First-principles data

Q: What does r²SCAN+rVV10 give for C16H21NO2 (P21)?
A: The electric field gradient (EFG) V_zz at nitrogen nuclei is -8.62 ×10²¹ V/m², the nitrogen electric field gradient (EFG) asymmetry parameter is 0.15, the size of the N NMR quadrupolar coupling C_Q is 4.26 MHz and the highest-frequency N NQR line is 3.36 MHz.

Q: What does r²SCAN give for MgRhAs (magnesium rhodium arsenide) (P4/nmm, #129)?
A: The electric field gradient (EFG) V_zz at arsenic nuclei is -12.1 ×10²¹ V/m², the arsenic electric field gradient (EFG) asymmetry parameter is 0.00, the size of the As NMR quadrupolar coupling C_Q is 91.1 MHz and the highest-frequency As NQR line is 45.6 MHz.

Q: What does r²SCAN+rVV10 give for BaCu3Te3 (barium copper telluride) (P63/m, #176)?
A: The electric field gradient (EFG) V_zz at barium nuclei is -3.85 ×10²¹ V/m², the barium electric field gradient (EFG) asymmetry parameter is 0.00, the size of the Ba NMR quadrupolar coupling C_Q is 22.0 MHz, the highest-frequency Ba NQR line is 11.0 MHz, the electric field gradient (EFG) V_zz at copper nuclei is 0.60 ×10²¹ V/m² and the copper electric field gradient (EFG) asymmetry parameter is 0.89.

Task: estimate the r²SCAN result for Sc2Fe2Ge2C (C2/m, #12).
Answer: electric field gradient (EFG) V_zz at scandium nuclei 1.37 ×10²¹ V/m², scandium electric field gradient (EFG) asymmetry parameter 0.93, size of the Sc NMR quadrupolar coupling C_Q 7.31 MHz, highest-frequency Sc NQR line 1.42 MHz, electric field gradient (EFG) V_zz at iron nuclei -5.26 ×10²¹ V/m² and iron electric field gradient (EFG) asymmetry parameter 0.38

Q: What does r²SCAN+U give for TlBaMoF6 (thallium barium molybdenum fluoride) (P-31c, #163)?
A: The electric field gradient (EFG) V_zz at thallium nuclei is 10.8 ×10²¹ V/m², the thallium electric field gradient (EFG) asymmetry parameter is 0.00, the electric field gradient (EFG) V_zz at barium nuclei is 13.4 ×10²¹ V/m², the barium electric field gradient (EFG) asymmetry parameter is 0.00, the size of the Ba NMR quadrupolar coupling C_Q is 76.7 MHz and the highest-frequency Ba NQR line is 38.3 MHz.

Q: What does r²SCAN give for Zr2RhZn (P4/mmm)?
A: The electric field gradient (EFG) V_zz at zinc nuclei is -1.37 ×10²¹ V/m², the zinc electric field gradient (EFG) asymmetry parameter is 0.00, the size of the Zn NMR quadrupolar coupling C_Q is 4.04 MHz and the highest-frequency Zn NQR line is 1.21 MHz.

Task: estimate the r²SCAN+rVV10 result for HgBeTe2 (mercury beryllium telluride) (Pmc21, #26).
Answer: electric field gradient (EFG) V_zz at beryllium nuclei 0.084 ×10²¹ V/m², beryllium electric field gradient (EFG) asymmetry parameter 0.93, size of the Be NMR quadrupolar coupling C_Q 0.108 MHz and highest-frequency Be NQR line 0.061 MHz

Q: What does r²SCAN give for La3Pt2Cu2Ge4 (lanthanum platinum copper germanide) (Immm, #71)?
A: The electric field gradient (EFG) V_zz at copper nuclei is 4.89 ×10²¹ V/m², the copper electric field gradient (EFG) asymmetry parameter is 0.50, the size of the Cu NMR quadrupolar coupling C_Q is 26.0 MHz and the highest-frequency Cu NQR line is 13.5 MHz.

Task: estimate the r²SCAN+rVV10 result for C15H14N2OSe (P-1, #2).
Answer: electric field gradient (EFG) V_zz at oxygen nuclei 17.2 ×10²¹ V/m², oxygen electric field gradient (EFG) asymmetry parameter 0.72, size of the O NMR quadrupolar coupling C_Q 10.6 MHz, highest-frequency O NQR line 2.95 MHz, electric field gradient (EFG) V_zz at selenium nuclei 56.0 ×10²¹ V/m² and selenium electric field gradient (EFG) asymmetry parameter 0.33

Q: What does r²SCAN give for intermetallic CoPt8Cu2 (C2/m, #12)?
A: The electric field gradient (EFG) V_zz at cobalt nuclei is 4.42 ×10²¹ V/m², the cobalt electric field gradient (EFG) asymmetry parameter is 0.41, the size of the Co NMR quadrupolar coupling C_Q is 44.9 MHz, the highest-frequency Co NQR line is 9.45 MHz, the electric field gradient (EFG) V_zz at copper nuclei is -0.93 ×10²¹ V/m² and the copper electric field gradient (EFG) asymmetry parameter is 0.83.

Task: estimate the r²SCAN result for La2Ni4SnP3 (lanthanum nickel tin phosphide) (P-4m2, #115).
Answer: electric field gradient (EFG) V_zz at lanthanum nuclei 5.89 ×10²¹ V/m², lanthanum electric field gradient (EFG) asymmetry parameter 0.97, size of the La NMR quadrupolar coupling C_Q 29.3 MHz, highest-frequency La NQR line 5.65 MHz, electric field gradient (EFG) V_zz at tin nuclei -26.1 ×10²¹ V/m² and tin electric field gradient (EFG) asymmetry parameter 0.00

Q: What does r²SCAN+U give for K2BaPu3O12 (P-1)?
A: The electric field gradient (EFG) V_zz at potassium nuclei is 1.68 ×10²¹ V/m², the potassium electric field gradient (EFG) asymmetry parameter is 0.12, the size of the K NMR quadrupolar coupling C_Q is 2.46 MHz, the highest-frequency K NQR line is 1.23 MHz, the electric field gradient (EFG) V_zz at barium nuclei is 7.79 ×10²¹ V/m² and the barium electric field gradient (EFG) asymmetry parameter is 0.51.

Q: What does r²SCAN give for IrPS (P213, #198)?
A: The electric field gradient (EFG) V_zz at phosphorus nuclei is 10.5 ×10²¹ V/m², the phosphorus electric field gradient (EFG) asymmetry parameter is 0.00, the electric field gradient (EFG) V_zz at sulfur nuclei is 6.63 ×10²¹ V/m², the sulfur electric field gradient (EFG) asymmetry parameter is 0.00, the size of the S NMR quadrupolar coupling C_Q is 11.1 MHz and the highest-frequency S NQR line is 5.56 MHz.

Task: estimate the r²SCAN+rVV10 result for C7H8AgN3O4 (P-1).
Answer: electric field gradient (EFG) V_zz at silver nuclei -19.3 ×10²¹ V/m² and silver electric field gradient (EFG) asymmetry parameter 0.43

Q: What does r²SCAN+U+rVV10 give for KPbVBr6 (potassium lead vanadium bromide) (P-31c, #163)?
A: The electric field gradient (EFG) V_zz at potassium nuclei is -0.019 ×10²¹ V/m², the potassium electric field gradient (EFG) asymmetry parameter is 0.00, the size of the K NMR quadrupolar coupling C_Q is 0.028 MHz, the highest-frequency K NQR line is 0.014 MHz, the electric field gradient (EFG) V_zz at lead nuclei is 7.86 ×10²¹ V/m² and the lead electric field gradient (EFG) asymmetry parameter is 0.00.

Task: estimate the r²SCAN result for intermetallic La2Rh3ZnGa4 (P-4m2, #115).
Answer: electric field gradient (EFG) V_zz at lanthanum nuclei 5.00 ×10²¹ V/m², lanthanum electric field gradient (EFG) asymmetry parameter 0.41, size of the La NMR quadrupolar coupling C_Q 24.9 MHz, highest-frequency La NQR line 5.24 MHz, electric field gradient (EFG) V_zz at zinc nuclei 0.85 ×10²¹ V/m² and zinc electric field gradient (EFG) asymmetry parameter 0.00